{"formula": "orthorhombic PtBaN", "sg": "Cmcm", "xc": "r²SCAN+rVV10", "remark": "the magnetic order is undecided", "maximum magnetic moment on an individual atom [μ_B]": 0.15, "net magnetization [T]": 0.05, "magnitude of the spin polarisation of the Fermi-level density of states [%]": 3, "energy of the lowest non-ferromagnetic order relative to the ferromagnetic state [meV per magnetic atom]": 3}
{"formula": "FeAuS2", "sg": "I-42d", "xc": "r²SCAN", "maximum magnetic moment on an individual atom [μ_B]": 3.35, "net magnetization [T]": 0.00}
{"formula": "trigonal MnNaTe2", "sg": "P312", "xc": "r²SCAN", "maximum magnetic moment on an individual atom [μ_B]": 4.38, "net magnetization [T]": 0.43, "magnitude of the spin polarisation of the Fermi-level density of states [%]": 100, "energy of the lowest non-ferromagnetic order relative to the ferromagnetic state [meV per magnetic atom]": 30}
{"formula": "Heusler Pd2MnGe", "sg": "Fm-3m", "expt.": "saturation moment per atom = 0.8 μB", "xc": "GGA-PBE", "maximum magnetic moment on an individual atom [μ_B]": 3.86, "net magnetization [T]": 0.81, "magnitude of the spin polarisation of the Fermi-level density of states [%]": 1, "energy of the lowest non-ferromagnetic order relative to the ferromagnetic state [meV per magnetic atom]": 13}
{"formula": "Sr3Mn2As3H", "sg": "P-62m", "xc": "r²SCAN", "maximum magnetic moment on an individual atom [μ_B]": 3.92, "net magnetization [T]": 0.00, "energy of the lowest non-ferromagnetic order relative to the ferromagnetic state [meV per magnetic atom]": -141}
{"formula": "orthorhombic CdCuCoGd6", "sg": "Immm", "xc": "r²SCAN", "maximum magnetic moment on an individual atom [μ_B]": 7.31, "net magnetization [T]": 2.23, "magnitude of the spin polarisation of the Fermi-level density of states [%]": 19}
{"formula": "UWB4", "sg": "Pbam", "xc": "r²SCAN", "remark": "the magnetic order is undecided", "maximum magnetic moment on an individual atom [μ_B]": 1.58, "net magnetization [T]": 0.35, "magnitude of the spin polarisation of the Fermi-level density of states [%]": 20}
{"formula": "orthorhombic AgXeF4", "sg": "Pmna", "xc": "r²SCAN", "maximum magnetic moment on an individual atom [μ_B]": 0.43, "net magnetization [T]": 0.00, "energy of the lowest non-ferromagnetic order relative to the ferromagnetic state [meV per magnetic atom]": -67}
{"formula": "tetragonal Mn5Cs9F24", "sg": "P4/mmm", "xc": "r²SCAN+U", "remark": "the magnetic order is undecided", "maximum magnetic moment on an individual atom [μ_B]": 4.32, "net magnetization [T]": 0.06, "energy of the lowest non-ferromagnetic order relative to the ferromagnetic state [meV per magnetic atom]": -17}
{"formula": "tetragonal FeSc2", "sg": "I4/mcm", "xc": "GGA-PBE", "maximum magnetic moment on an individual atom [μ_B]": 1.20, "net magnetization [T]": 0.11, "magnitude of the spin polarisation of the Fermi-level density of states [%]": 23, "energy of the lowest non-ferromagnetic order relative to the ferromagnetic state [meV per magnetic atom]": 2}
{"formula": "Li3Mn2Fe3O8", "sg": "P1", "xc": "r²SCAN", "maximum magnetic moment on an individual atom [μ_B]": 3.83, "net magnetization [T]": 0.32, "energy of the lowest non-ferromagnetic order relative to the ferromagnetic state [meV per magnetic atom]": -353.2}
{"formula": "monoclinic CrAsO4", "sg": "P21/c", "xc": "PBE+U", "maximum magnetic moment on an individual atom [μ_B]": 2.41, "net magnetization [T]": 0.00, "energy of the lowest non-ferromagnetic order relative to the ferromagnetic state [meV per magnetic atom]": -11}
{"formula": "tetragonal IrFe2O6", "sg": "P42/mnm", "xc": "r²SCAN+U", "maximum magnetic moment on an individual atom [μ_B]": 3.84, "net magnetization [T]": 0.00, "magnitude of the spin polarisation of the Fermi-level density of states [%]": 0.0, "energy of the lowest non-ferromagnetic order relative to the ferromagnetic state [meV per magnetic atom]": -4}
{"formula": "orthorhombic UCe2O6", "sg": "Immm", "xc": "r²SCAN+U", "maximum magnetic moment on an individual atom [μ_B]": 0.95, "energy of the lowest non-ferromagnetic order relative to the ferromagnetic state [meV per magnetic atom]": 5.9}
{"formula": "NaCo2O4", "sg": "Pmma", "expt.": "Na0.5CoO2 (alloy, Pmmn): ordered moment = 0.34 μB (for Co, Co1 site (larger moment), low temperature, neutron diffraction)", "xc": "r²SCAN+U", "maximum magnetic moment on an individual atom [μ_B]": 1.05, "net magnetization [T]": 0.00, "energy of the lowest non-ferromagnetic order relative to the ferromagnetic state [meV per magnetic atom]": -9}
{"formula": "triclinic CoLi2TeO6", "sg": "P1", "xc": "r²SCAN+U", "remark": "the magnetic order is undecided", "maximum magnetic moment on an individual atom [μ_B]": 0.91, "net magnetization [T]": 0.11, "energy of the lowest non-ferromagnetic order relative to the ferromagnetic state [meV per magnetic atom]": 0.0}